aqueous [Cd(CH2N5)2(H2O)4], distorted octahedral, singlet, ligand bound by 2 ring N; ligand, in any protonation state: 5-aminotetrazolate; ωB97M-V/SMD//B3LYP-D4 with no outer waters; Cd–N(ring) WBI: 0.20; lowest Cd–OH2 Wiberg bond index: 0.07; highest Wiberg bond index (WBI) between Cd and a coordinated water molecule: 0.08